Computed values

At the DFT (PBEsol) level, a (001) slab of zirconium tantalum carbide (Zr2TaC3) (I4/mmm, tetragonal) (t_film = 20.6 Å) shows a γ_surf of 1.71 J m-2.
According to PET-MAD-S 1.6 (machine-learned potential), a (010) slab of scandium indium nitride (Sc5InN6) (Cmmm, orthorhombic) (t_film = 13.7 Å) has a γ_surf of 1.41 J m-2.
According to PBE+D3(BJ), a (001) slab of strontium copper oxide (Sr2CuO4) (I4/mmm, tetragonal) (t_film = 6.2 Å) (remark: doubtful: it includes the strain energy of another functional's geometry) has a γ_surf of 0.78 J m-2.
According to optB88-vdW, a (110) slab of iridium cobalt cadmium silicide (IrCoCdSi) (P4mm, tetragonal) (t_film = 4.0 Å) (remark: doubtful: it includes the strain energy of another functional's geometry) has a γ_surf of 1.77 J m-2.